Task: estimate the r2SCAN ΔSCF on r2SCAN+rVV10 geometries result for a surface O atom (bonded to 2 Hf, and to Si of the adsorbate; level with the adsorbate-free surface's top heavy atom) beside reacted SiCl4 (split into Cl3Si (on Hf and O) and Cl (on Hf)) on fluorinated monoclinic HfO2(001), with 7.6 bridging F per nm² (coverage 0.95 per nm²) (remark: its lab check passed, but had no case like this; one of several forms of this termination; the surface is metastable, as it has a lower form; other products may be lower).
Answer: core-level O 1s binding energy (from the vacuum level of the adsorbate-free surface, calibrated to one measured line) 537.65 eV, core-level O 1s binding-energy shift (relative to the substrate's own line) 1.21 eV, initial-state part of the O 1s shift (relative to the substrate's own line) 0.60 eV and final-state (screening) part of the O 1s shift (relative to the substrate's own line) 0.61 eV

Q: What does r2SCAN give for As substituting for Si at the coincidence interface of Si-terminated NiSi2(111) with N-terminated TiN(111) (one solute atom per 0.88 nm², matched at 7:12 surface cells, rotated by 10.9°, TiN strained by -2.8% and -2.8%) (remark: this method missed its lab check; an idealized interface, with no sites tried inside the TiN; the conductor would break within itself first; the fracture surfaces are metastable)?
A: The Rice-Wang change in the work of separation per solute atom (negative if embrittling) (solute on the NiSi2 fracture surface) is -1.41 eV and the change in the work of separation per area (solute on the NiSi2 fracture surface) is -0.26 J/m².

Q: What does r2SCAN give for the F–Hf complex (F_{O}–Hf_{La}) in hexagonal La₂O₃ (lowest-energy structure taken separately for each charge) (remark: the supercell may bias an open shell's anisotropy; unreliable, as a carrier is only weakly bound; not checked against measurements)?
A: The lowest principal value of the elastic dipole (positive if it expands the crystal) (charge +1, Fermi level at the valence band top) is -6.6 eV, the middle principal value of the elastic dipole (positive if it expands the crystal) (charge +1, Fermi level at the valence band top) is -1.6 eV and the highest principal value of the elastic dipole (positive if it expands the crystal) (charge +1, Fermi level at the valence band top) is -0.2 eV.

Task: estimate the r2SCAN result for wurtzite GaN with In on 8.33% of the cation sites ((0001) film at -2% biaxial strain, one quasi-random Ga44In4N48 cell, lowest unconstrained path found for polarization reversal in 48 formula units) (remark: not checked against measurements).
Answer: switching barrier 121.9 meV per formula unit

Task: estimate the r2SCAN on HSE06 geometries result for the Nb–vacancy complex (Nb_{Zr}–V_{O}) in monoclinic ZrO₂ (P2₁/c) (charge 0, spin 1/2, on the O site with 4 Zr at a mean 2.21 Å, about C1 symmetry, nucleus: Zr with 7 O at 2.05 to 2.27 Å, 3.57 Å from the atom with the most spin) (remark: not checked against measurements).
Answer: quadrupole coupling eQVzz/h of ⁹¹Zr -22.3 MHz

Task: estimate the r2SCAN on r2SCAN+rVV10 geometries result for a C atom (bonded to 3 H and Si; one of 3 alike) of intact adsorbed SiHMe3 on a-Al₂O₃ (7.2 F/nm²) (areal coverage of 0.90 per square nanometer) (remark: one small patch, and a learned potential made the glass; the surface is metastable, as it has a lower form).
Answer: Bader charge of C (ground state) -0.74 e, Bader charge of C (with the core hole, counting its charge) -1.40 e, adsorbate's gain of Bader electrons with the core hole (which overstates the charge transfer) 0.06 and range of the initial-state C 1s shifts over the like atoms (highest less lowest) 0.25 eV

Q: What does r2SCAN give for an O atom (bonded to 4 In; 3.71 Å from the defect) at interstitial H (charge -1; as a hydroxyl; nearest metals Zn at 2.4 Å, Zn at 2.5 Å, In at 2.7 Å, In at 2.8 Å and In at 3.0 Å) in amorphous In-Zn-O with In:Zn = 2:1 (remark: such values missed their lab check; a learned potential made the glass; metals trap two of the electrons, and in HSE06 such forms are almost never as stable as charge +1; includes a lasting rearrangement of the glass)?
A: The quadrupole coupling C_Q of ¹⁷O is 2.41 MHz and the field-gradient asymmetry η is 0.87.

Task: estimate the PBEsol result for wurtzite GaN with Li on 8.33% of the cation sites and Ta on 8.33% of the cation sites (stress-free, one quasi-random Ga40Li4Ta4N48 cell, uniform polarization reversal through the layered hexagonal structure) (remark: the same calculation in r2SCAN+rVV10 missed its lab check; real films switch at far lower fields).
Answer: intrinsic coercive field from the path's steepest slope (forward) 25.1 MV/cm and intrinsic coercive field from the path's steepest slope (backward) 24.6 MV/cm

Q: What does PBEsol give for wurtzite-structure ZnS with 33.3% of its cation sites occupied by Cd (0 GPa, one Zn₃₂Cd₁₆S₄₈ quasirandom supercell, spatially uniform +P to −P switching through P6_3/mmc) (remark: the same calculation in r2SCAN+rVV10 missed its lab check; real films switch at far lower fields)?
A: The intrinsic coercive field from the path's steepest slope (forward) is 35.4 MV/cm and the intrinsic coercive field from the path's steepest slope (backward) is 35.8 MV/cm.

Task: estimate the BEEF-vdW on rescaled rev-vdW-DF2 geometries result for Nb in place of one Al atom 2.1 Å below the Al/Co-terminated CoAl(110) surface (remark: the same calculation in rev-vdW-DF2 missed its lab check on pure metals).
Answer: substitution energy (Nb taken from solid Nb, Al returned to solid Al) 0.57 eV and segregation energy (from the like site 4.1 Å deep, negative if this site is favored) -0.42 eV

Q: What does HISS give for a Ga dangling bond (backed by two As and one O) with Si in place of the Ga near the interface of Al2O3 on cation-terminated In0.5Ga0.5As(001) (in In₀.₅Ga₀.₅As, 0.3 Å from the lower cation-terminated In₀.₅Ga₀.₅As(001)/Al₂O₃ interface (no. 2)) (remark: one site in one model; one charge is only metastable; the same calculation in HSE06 missed its lab check)?
A: The transition level above valence band of In0.5Ga0.5As (+1/0) is 0.90 eV, the transition level above valence band of In0.5Ga0.5As (0/-1) is 1.71 eV and the transition level above valence band of In0.5Ga0.5As (-1/-2) is 1.87 eV.

Q: What does harmonic transition-state theory on rev-vdW-DF2 give for the step H₂O* → OH* + H* on DMPD-precovered Ru(0001) (1.3 DMPD/nm²) (1.59 nm² cell, dmpd: 2,4-dimethylpentadienyl) (remark: this method missed its lab check on clean surfaces' barriers)?
A: The log10 of the forward rate constant in s⁻¹ (200 °C) is 7.3, the log10 of the forward rate constant in s⁻¹ (300 °C) is 8.1, the log10 of the forward rate constant in s⁻¹ (400 °C) is 8.7 and the log10 of the backward rate constant in s⁻¹ (300 °C, per site at unit coverages) is 4.1.